Task: estimate the HSE06 hybrid DFT result for a (010) slab of AgOF (~10 Å thick, indexed on the ordered crystal's axes) (remark: doubtful: the cell's symmetry or starting geometry may have kept it from a lower structure).
Answer: calculated band gap 0.74 eV

Q: What does r2SCAN meta-GGA give for Ta(311) in Im$\bar{3}$m, #229 (d$_{slab}$ = 3.5 Å)?
A: The calculated band gap is 0.00 eV.
When bulk Ta (Im-3m) is measured, the band gap is 0 eV (a metal, no gap).

Task: estimate the DFT (PBEsol) result for Ga$_2$PtRh$_4$Fe in P4/mmm, #123.
Answer: calculated band gap 0.00 eV

Q: What does DFT (PBEsol) give for Nb$_3$Ta$_5$Ba$_2$O$_{12}$ in Fmmm, #69?
A: The calculated band gap is 0.00 eV.